Simulation summary

r²SCAN run on ZnSi3P2 (space group I-4m2, no. 119), temperature: 300, grain: 20 finished: lattice thermal conductivity along c at 300 K by the Boltzmann equation in r2SCAN = 28.25 W/(m K)
r²SCAN run on Pt2NiTa (space group I4/mmm, no. 139) finished: bulk modulus = 276 GPa
r2SCAN+rVV10 run on ordered SnTe0.5Se0.5 (12-1) (space group P2_1/c, no. 14) finished: surface energy = 0.3 J/m2
PBEsol, with HSE06's band energies run on ordered Ge0.125Si0.875C (space group C2, no. 5) finished: acoustic phonons' share of the electrons' resistance, to the nearest 5% = 25 %, momentum relaxation time of electrons = 340 fs, electron mobility from full matrix elements, along the best axis = 2300 cm²/(V s), size of the Seebeck coefficient with 10¹⁸ electrons per cm³, by that model = 390 μV/K, electrons' density-of-states mass on HSE06's bands = 0.57 mₑ, momentum relaxation time of holes = 92 fs
r²SCAN run on NiZnPr2O6 (space group P2_1/c, no. 14) finished: volume = 11 Å³/atom
r2SCAN+rVV10 run on TaHgBa2O6 (space group Fm-3m, no. 225) finished: bulk modulus = 137 GPa
Boltzmann equation in r2SCAN run on Ta3CeS6 (space group R32, no. 155), temperature: 300 finished: mean width of the phonons, as a share of their frequency, in r2SCAN at 300 K = 0.3 %, share of the lattice thermal conductivity that is tunnelling between modes at 300 K by the Boltzmann equation in r2SCAN = 0.43 %
HSE06+D3 run on Ga5As5H5I2BrCl2 (space group Pmn2_1, no. 31) finished: computed least direct gap = 2.41 eV, computed band gap with spin-orbit coupling = 2.27 eV, density = 4.15 g/cm³, energy above competing phases = 44 meV/atom
HSE06 run on WCaN2 (space group P2_1/m, no. 11) finished: computed band gap = 0.0 eV
r²SCAN run on VN (space group P63/mmc) finished: formation energy = -1.3 eV/atom; vs experimental value: VN (Fm-3m): formation enthalpy = -217.5 kJ/mol (298 K)
r²SCAN run on Sc3S4 (201) (space group C2/m, no. 12) finished: surface energy = 0.6 J/m2
HSE06 run on HfCa3As2F4 (space group P-3m1, no. 164) finished: computed band gap = 0.1 eV
GGA-PBEsol run on Ga2In2ZnO7 (space group P6_3mc, no. 186) finished: shear modulus = 66 GPa, Young's modulus = 175 GPa
r²SCAN run on rock-salt YTe (space group Fm-3m, no. 225) finished: ratio of the second-greatest to the greatest of the three principal plasma energies = 1, share of sunlight that a flat surface absorbs = 41 %, transmittance of daylight through a film 200 nm thick = 1 %, plasmonic quality −ε1/ε2 at 555 nm = 0.26, reflectance at 555 nm = 29 %, contrast of the reflectance between polarisations at 555 nm = 0 points
r2SCAN+U run on ordered Ba0.25Sr0.75MnO3 (space group P-3m1, no. 164) finished: shear modulus = 84 GPa, Young's modulus = 210 GPa
r²SCAN run on ZrN (space group P63/mmc) finished: density = 7.23 g/cm³, cohesive energy = 7.19 eV/atom, states at Fermi level = 0.10 per eV per atom; vs experimental value: ZrN (B1, Fm-3m): density = 7.3 g/cm³ (X-ray); ZrN (NaCl type, Fm-3m): cohesive energy = 7.52 eV per atom